polar orthorhombic HfO2 (space group Pca2_1) with 6.25% of the cations replaced by Sr and 6.25% by Mo, zero stress, one Hf28Sr2Mo2O64 SQS supercell, coherent switching, oxygen moving across the cation planes, Pbcm pathway / DFT-LDA (remark: the same calculation in r2SCAN+rVV10 missed its lab check; real films switch at far lower fields) / Ec,int from the path's maximum slope, forward direction: 17.7 MV/cm / Ec,int from the path's maximum slope, backward direction: 17.5 MV/cm